Simulation summary

formula; symmetry; system; theory; remark; result
reaction Al(N(CH3)2)3* → Al(N(CH3)2)2* + N(CH3)2* on Al-terminated θ-CuAl2(001) precovered with 21.9 Cu per nm²; -; periodic surface cell of 1.83 square nanometres; harmonic transition-state theory on RPBE//rev-vdW-DF2; "the surface itself rearranges; the layer has a lower arrangement that the search missed; the layer rearranges into a lower form than its reference; the layer is metastable; may be too fast, as any rise to the separated fragments isn't counted"; "decadic logarithm of the forward rate coefficient in s⁻¹ at 200 °C 5.1; decadic logarithm of the forward rate coefficient in s⁻¹ at 300 °C 6.5; decadic logarithm of the forward rate coefficient in s⁻¹ at 400 °C 7.5"
reaction chd* → cyclo[CH2CHCHCHCHCH]* + H* on Rh(111) precovered with 1.9 (MeCp) per nm²; -; 1.57 nm² cell, chd: 1,3-cyclohexadiene; RPBE//rev-vdW-DF2; "the saddle is mainly another motion than the bond's breaking; the clean surface's cell may differ in width; the clean surface's value is doubtful"; change in apparent activation energy relative to the clean surface, both measured from the gas phase 0.73 eV
near-interface Se vacancy with one extra F atom in the a-Al₂O₃/1L WSe₂ stack; -; 1.6 Å from interface 1, on the WSe₂ monolayer side; TASK; "one site in one model; shallow levels aren't counted; includes a wider rearrangement of the stack"; "ground-state charge for an electron chemical potential at the VBM of monolayer WSe₂ 1 e; lowest-energy charge state when the Fermi level is at the conduction band edge of the WSe₂ monolayer -2 e"
amorphous InZnO_x (In/Zn = 2/1); -; "In atom (bonded to 5 O; 2.67 Å from the defect) at interstitial H (charge -1; as a hydroxyl; nearest metals Zn at 2.5 Å, Zn at 2.6 Å, Zn at 2.6 Å, In at 2.7 Å and In at 2.8 Å)"; r²SCAN; "such values missed their lab check, which had only other elements; a learned potential made the glass; it may ionize in a larger cell; metals trap two of the electrons, and in HSE06 such forms are almost never as stable as charge +1"; "QCC C_Q for In-115 -123 MHz; EFG asymmetry parameter η 0.60"
β-Si3N4(0001) with 6.0 NH2 and 6.0 NH per nm²; -; "C atom (in C4H14N3Zr; bonded to 3 H and N; one of 4 alike) of the adsorbed product of the step N-Zr(NMe2)3* + NH3 → N-Zr(NH2)(NMe2)2* + HNMe2 (earlier: Zr(NMe2)4 binds at N-H and loses NMe2 as HNMe2), coverage 0.67 per nm²"; r2SCAN ΔSCF on r2SCAN+rVV10 geometries; "not checked against measurements; the product may have lower forms"; "C 1s core-level shift (CLS) vs. gas-phase Zr(NMe2)4 C bonded to 3 H and N, mean of 8 alike atoms -1.68 eV; initial-state part of the C 1s shift (relative to C bonded to 3 H and N in gaseous Zr(NMe2)4, a mean over 8 such atoms) -0.79 eV; relaxation (final-state) contribution to the C 1s core-level shift relative to C bonded to 3 H and N in gaseous Zr[N(CH3)2]4, mean over 8 such atoms -0.89 eV"
SiO₂ (amorphous) with 2.1 × 10¹⁴ OSiMe3/cm² and 2.1 × 10¹⁴ OH/cm²; -; etch step (*O)3Si(OSi(CH3)3) + HF(g) + H2O(g) → (*O)2SiF(OSi(CH3)3) + *OH + H2O(g) (HF breaking the Si-O back bond, with H2O as the proton's relay), Si site, reactant r(Si-O) = 1.59, 1.61, 1.65, 1.65 Å, rupture of the 1.61 Å bond, A_cell = 1.45 nm²; r2SCAN+rVV10; "not checked against measurements; one patch of a glass that a learned potential made; one site of one small amorphous model"; "total binding energy of the two coadsorbed reactants relative to the free molecules and surface (negative if bound) -1.21 eV; overall reaction energy (isolated reactants to isolated products) -0.25 eV; net energy change from separated reactants to separated products at the best site located -1.52 eV; reaction energy ΔEr (free reactants to adsorbed products, desorption excluded) -0.74 eV"
freestanding (001)-oriented HfO₂ thin film 6 cation layers thick, cut from the ferroelectric orthorhombic Pca2_1 phase; -; polar axis c, 1×2 cell, with 2 × (OH⁻ added on the positive face and H⁺ added on the negative face), doped with 1 Y for Hf and 1 interstitial H per 52 Å² cell, dopants in the middle layers; one-shot HSE06 on r2SCAN+rVV10 orbitals and geometries; "not checked against measurements; includes a rearrangement of a face"; doping energy with bixbyite Y₂O₃ and H₂O as reservoirs and monoclinic HfO₂ as product phase -0.045 eV per Y
oxygen vacancy with an added chlorine atom near the interface of monoclinic HfO₂(001) deposited on amorphous SiO₂; -; m-HfO₂ side of interface 1, defect-interface separation 0.2 Å; r²SCAN; "one site in one model; the defect moves or rebonds away from this site; includes a wider rearrangement of the stack; its depth differs with its charge; not checked against measurements"; "passivation reaction energy (negative if exothermic) exchanging atoms with Cl2 molecules (Fermi level at mid-gap of monoclinic HfO2) -1.06 eV; passivation reaction energy (negative if exothermic) from HCl, releasing 1/2 H2 (Fermi level at mid-gap of monoclinic HfO2) -0.09 eV"
the reaction CCHCHCHO* → CHCHCHC* + O* on Pt(111); -; -; r2SCAN+rVV10//rev-vdW-DF2; the same calculation in rev-vdW-DF2 missed its lab check; activation energy from the adsorbed reactant 1.66 eV
amorphous SiOCN with 11% H (modelled as Si40O40N18C10H14); -; reaction Si-C + HBr → Si-Br + H-C of one molecule with one Si-C bond, at one 1.98 Å bond picked for a low transition state and for a low product, with the attacked Si bonded to 2 O, 1 N and 1 C, and the leaving C to 2 H and 2 Si at angles of 97°, 109° and 140° to the bond; r2SCAN+rVV10; "this method missed its lab check on reaction energies; the glass is a bond-switching model"; energy of reaction from the separated gas molecule and glass, negative when energetically favored -2.68 eV
the reaction NiI* → Ni* + I* on Ni/Si-terminated NiSi(010) (axes b < a < c); -; -; rev-vdW-DF2; -; "r(Ni···I) of the scissile bond in the transition structure 3.41 Å; ν_imag of the transition state (magnitude, slab frozen) 25 cm^-1; net Bader charge of the adsorbate at the transition state -0.71 e; E_ZPE(TS) − E_ZPE(IS) -0.01 eV"
CuAu-I ordered In₀.₅Ga₀.₅As; P4̄m2; point defect Au_{Ga}, spin magnetic moments of 0 and 1 μB in charge states 0 and -1, respectively; DD-r2SCAN; "the spin is unsure; such values missed their lab check"; "lattice relaxation energy in charge state 0, starting from the relaxed structure of charge state -1 0.07 eV; Huang–Rhys factor for lattice relaxation after the charge-state change -1 → 0, evaluated in charge state 0 5.4; energy of the effective phonon mode at charge 0, 1D configuration coordinate for the 0/-1 transition 11 meV; lattice relaxation energy in charge state -1, starting from the relaxed structure of charge state 0 0.08 eV; Huang–Rhys factor for lattice relaxation after the charge-state change 0 → -1, evaluated in charge state -1 5.8; energy of the effective phonon mode at charge -1, 1D configuration coordinate for the 0/-1 transition 11 meV"
polar o-phase (Pca21) ZrO₂ containing uncompensated O vacancies at a site concentration of 3.12%; -; (111) film strained +2% biaxially, Zr₃₂O₆₂ model cell, uniform switching in which each polar layer turns spacer and each spacer turns polar; GGA-PBEsol; not checked against measurements; "polarization reversal barrier 32.4 meV per formula unit; reaction energy of polarization switching, E_final − E_initial, without dopant rearrangement 13.7 meV per formula unit; c-axis spontaneous polarization, half the polarization change on switching 50.0 μC/cm²"
MgZnO2 (Pmc21) with Sb on 12.5% of the Zn sites (2.6×10²¹ cm⁻³); -; ordered alloy, periodic array of neutral dopants, at the undoped r2SCAN lattice, site symmetry m, no spin-orbit coupling; HSE06 on r2SCAN geometries; "not checked against measurements; the host is distorted throughout the cell; another form is close in energy, and other methods may prefer it"; "theoretical mean energy of the majority-spin Sb p level in the gap relative to the VBM 3.56 eV; theoretical majority-spin Sb p gap-level bottom above the VBM 3.35 eV; theoretical highest energy of the majority-spin Sb p-like gap state above the top of the valence band 3.70 eV; majority-spin Sb p gap-state occupancy 100 %; majority-spin Sb p gap-level weight on Sb 53 %"
amorphous InZnO_x (In/Zn = 1/2); -; "O atom (neighbours Zn at 1.93 Å (which has 4 O), Zn at 2.02 Å (4 O), In at 2.18 Å (6 O), In at 2.29 Å (4 O); 3.2 Å from the defect) at an O vacancy holding one H (charge -1; as H on metal; the missing O was bonded to 2 In and 2 Zn; nearest metals Zn at 1.9 Å, In at 2.1 Å, In at 2.3 Å, Zn at 2.7 Å and Zn at 3.2 Å)"; LAK on r2SCAN geometries; "such values missed their lab check; a learned potential made the glass; it may ionize in a larger cell; metals trap two of the electrons, and in HSE06 such forms are almost never as stable as charge +1"; "C_Q(¹⁷O) 2.81 MHz; EFG asymmetry parameter η 0.26"
amorphous InGaO_x (In/Ga = 1/2); -; O atom (bonded to 1 In and 2 Ga at 1.83 to 2.16 Å), defect-free quenched configuration #4; LAK on r2SCAN geometries; "such values missed their lab check; a learned potential made the glass"; C_Q(¹⁷O) 4.73 MHz
wurtzite GaN; -; Ca_{Ga}–Fe_{Ga} center, charge 0, spin 2, about Cs symmetry, nucleus: Ga with 4 N at 1.92 to 1.96 Å, 3.25 Å from the atom with the most spin, mean of 2 alike; PBEsol on HSE06 geometries; the sign means little, as η is near 1; CQ(⁶⁹Ga) 13.6 MHz
H2 adsorbed on Al/Ni-terminated NiAl(110) precovered with 14.9 H per nm²; -; 0.94 nm² cell; rev-vdW-DF2; -; H–H bond length in the adsorbate 0.75 Å
a Si dangling bond (backed by three N) with added S near the interface of SiO2 on Si3N4; -; 6.8 Å into the amorphous Si3N4 from interface 1; HSE06; "one site in one model; the passivant also bonds to other atoms; its rebonding leaves an atom further out short of a bond"; "net spin polarization N↑ − N↓ in charge state +2 1 μB; distance from the S atom to its nearest bonded neighbor, N, in the +2 charge state 1.639 Å; IAO charge of the S atom, charge state +2 0.35 e; Hirshfeld spin moment of the S atom carrying the most spin, charge state +2 0.48 μB"
BaTiO₃ (perovskite, 8 f.u.) with N-for-O substitution (×2) and O vacancy (×1); -; 0 K clamped monodomain response, lowest-energy atomic arrangement found, zero-stress geometry in P1, axes apc ≤ bpc ≤ cpc; GGA-PBEsol; "the same calculation in r2SCAN+rVV10 missed its lab check; seems to include a switch that may be irreversible; the cell is polar, so this may be a frozen ferroelectric's response"; "large-signal permittivity along a over ±1 MV/cm 151; polarization change ΔP along a under 1 MV/cm applied in the dielectrically stiffer sense 10.44 μC/cm²; energy storage density at 1 MV/cm along the a axis, in the stiffer sense 4.24 J/cm³; induced polarization along the a axis at 1 MV/cm for the softer field polarity 16.15 μC/cm²; energy stored per unit volume at 1 MV/cm along a, in the more easily polarised sense 4.39 J/cm³"
Ge substituting for one Co atom in the top layer of Co/Si-terminated CoSi₂(110); -; -; rev-vdW-DF2; this method missed its lab check on pure metals; "reaction energy for substituting Ge for Co, consuming solid Ge and forming ferromagnetic solid Co 0.46 eV; segregation energy E_seg with respect to the same type of site at a depth of 3.8 Å (negative if this site is favoured) -2.01 eV"
reaction Sc(acac)3* → Sc(CH3C(O)CHC(CH2)O)(acac)2* + H* on Al/Sc-terminated Al3Sc(111) precovered with 4.9 CH3 per nm²; -; 2.03 nm² cell, acac: acetylacetonate; optB88-vdW//rev-vdW-DF2; "the same calculation in rev-vdW-DF2 missed its lab check on clean surfaces' barriers; any barrier to entering the layer is left out"; transition-state energy relative to the gas-phase reactant -0.69 eV
amorphous Al2O3 with 7.2 OH per nm²; -; etch step *Al + *OH + HI(g) → *Al-I + H2O(g) (HI turning OH into H2O), 1.11 nm² cell; HSE06-D3(BJ)//r2SCAN+rVV10; "not checked against measurements; one patch of a glass that a learned potential made; the surface is metastable, as it has a lower form"; "reactant adsorption energy before reaction (negative means binding) -0.54 eV; minimum ΔE_rxn over the sites sampled (separated reactants → separated products) -0.64 eV"
p(2×2)-O/Ir(111) (0.25 ML, fcc hollow); -; "Cl atom (bonded to W, and to Ir of the surface; Cl-W 2.58 Å, Cl-surface Ir 2.40 Å) of intact adsorbed WOCl4, surface coverage 0.98 nm⁻²"; RPBE ΔSCF on r2SCAN+rVV10 geometries; "not checked against measurements; partly dissociated, with a bond stretched by over 18%; at best metastable, as a reacted form is lower; a bond of the surface opens"; Cl 2p3/2 binding energy shift relative to Cl bonded to W in gas-phase WOCl₄ (work function of the adsorbate-free surface added) -2.35 eV
cubic Y2O3; Ia-3; Sn on Y's site, on the Y site with 6 O neighbours at a mean 2.28 Å, net spin 0 μB at charge +1 and 1 μB at charge 0; r²SCAN; "one charge is never the lowest (negative U); from an extrapolated curve; such values missed their lab check"; "lattice relaxation energy in charge state 0, starting from the relaxed structure of charge state +1 0.92 eV; Huang–Rhys factor for lattice relaxation after the charge-state change +1 → 0, evaluated in charge state 0 19"
tetragonal (P42/nmc) HfO2 with Lu on 6.25% of the cation sites and compensating vacancies on 1.56% of the O sites; -; clamped to the polar phase's (001) plane at -2% biaxial strain, in its own lowest orientation, one quasi-random Hf30Lu2O63 cell; r²SCAN; the same calculation in r2SCAN+rVV10 missed its lab check; energy relative to the polar o-phase (Pca2_1) film 45.0 meV per formula unit
an O vacancy with added H near the interface of amorphous La2O3 on amorphous SiO2; -; 0.5 Å into the amorphous La2O3 from interface 1; TASK; "one site in one model; the glass itself may hold the carrier; the passivant doesn't stay bonded at the defect; a nearby site is lower; a lower state of another sort isn't counted; includes a wider rearrangement of the stack; an unsure charge correction; the same calculation in HSE06 missed its lab check"; E(+3/+1) − EV, with EV of amorphous La₂O₃ 0.97 eV
zinc-blende GaAs; F4̄3m; Si_{As}–Zn_{Ga} center, charge -1, spin 1/2, about C3v symmetry, nucleus: As with 4 Ga at 2.45 to 2.48 Å, 3.95 Å from the atom with the most spin, mean of 3 alike; r2SCAN on HSE06 geometries; rough, as it's sensitive to the k-mesh; eQV_zz/h at the ⁷⁵As nucleus -6.93 MHz
tetragonal TiPbO₃; -; point defect As_{O}, 1b site, CN = 1 (Ti), d_avg = 1.76 Å; r2SCAN with HSE06 band edges; "an unsure finite-size correction; the host's gap is unsure; this method missed its lab check"; "(+7/+5) thermodynamic transition level above the valence band edge 0.41 eV; (+7/+5) thermodynamic transition level below the conduction band edge 2.65 eV"
breaking of the Ge-O bond in a cluster model of GeO, Ge(OH)-OGeOH, by HF with H₃O⁺ participation in the aqueous phase; -; 3 extra explicit H2O, [preassociated etchant] = 1 M, associative mechanism; ωB97M-V/SMD//B3LYP-D4; this method missed its lab check; "Gibbs energy of activation at 25 °C taken as the largest increase from the reactants or any preceding minimum 22.0 kJ mol⁻¹; log₁₀(k_TST/s⁻¹) per bond (25 °C, [preassociated etchant] = 1 M) 8.9"
bare Ru(0001); -; "C atom (bonded to 3 H and N; one of 8 alike) of intact adsorbed Zr(NMe2)4, coverage 0.99 per nm²"; r2SCAN ΔSCF on r2SCAN+rVV10 geometries; not checked against measurements; "core-level C 1s binding-energy shift (relative to C bonded to 3 H and N in gaseous Zr(NMe2)4, a mean over 8 such atoms, after adding the adsorbate-free surface's work function) -0.36 eV; initial-state part of the C 1s shift (relative to C bonded to 3 H and N in gaseous Zr(NMe2)4, a mean over 8 such atoms, after adding the adsorbate-free surface's work function) 2.05 eV; final-state (screening) part of the C 1s shift (relative to C bonded to 3 H and N in gaseous Zr(NMe2)4, a mean over 8 such atoms, after adding the adsorbate-free surface's work function) -2.41 eV"
a-In–Ga–Zn–O with cation ratio In:Ga:Zn = 2:1:3; -; "O atom (neighbours In at 2.13 Å (which has 5 O), In at 2.16 Å (5 O), In at 2.23 Å (6 O), In at 2.27 Å (6 O); 2.84 Å from the defect) at an O vacancy (charge 0; the missing O was bonded to 1 In, 1 Ga and 1 Zn; nearest metals Ga at 1.7 Å, Zn at 1.7 Å, In at 2.2 Å, In at 3.0 Å and Zn at 3.3 Å), 1 eV broadening applied, energy calibrant: measured ZnO peak"; r2SCAN with half a core hole; "not checked against measurements; a learned potential made the glass"; "maximum cross-section σ_max of the 1st of 2 O K-edge absorption peaks 0.89 Mb; O K-edge absorption cross section at the 2nd of 2 peaks 1.29 Mb"